DFT results

The reaction SnH2* → SnH* + H* (decomposition of an adsorbed fragment; the group's H moves to a surface Si atom that is two bonds from its site) bridging the two atoms of one dimer (Si and Si) on (001)-(2×1) surface of Si, clean away from the reaction site (2.36 nm² slab cell) was studied in HSE06-D3(BJ)//r²SCAN+rVV10 (remark: r2SCAN+rVV10 missed its lab check on barriers; the path was followed in a higher electronic state), where its activation barrier equals 0.63 eV and its reverse barrier equals 1.20 eV. Within HSE06 on r²SCAN geometries, a Ga atom (bonded to 5 O; 3.34 Å from the defect) at an O vacancy holding one H (charge +1; as H on metal; the missing O was bonded to 3 Ga; nearest metals Ga at 1.8 Å, Ga at 2.2 Å, Ga at 2.4 Å, Ga at 3.3 Å and Ga at 3.5 Å) in gallium zinc oxide (amorphous, 5 Ga per 1 Zn) (remark: such values missed their lab check; a learned potential made the glass; the sign means little, as η is near 1) is found to have a quadrupole coupling C_Q of ⁷¹Ga of 9.3 MHz.